DFT results

Within DFT-r2SCAN, Ba₂Pd₆InSb (R3̄m) is found to have a calculated fundamental gap including spin–orbit effects of 0.00 eV.

Li₂Ti₂RhIrGa₂ (P4̄m2) was studied in DFT-r2SCAN, where its calculated fundamental gap including spin–orbit effects equals 0.00 eV.

AuZn2Sn4 (R-3m) was studied in DFT-r2SCAN, where its calculated fundamental gap including spin–orbit effects equals 0.00 eV.

Within DFT-r2SCAN, In₇Ga₂Bi₂ (C2/m) is found to have a calculated fundamental gap including spin–orbit effects of 0.00 eV.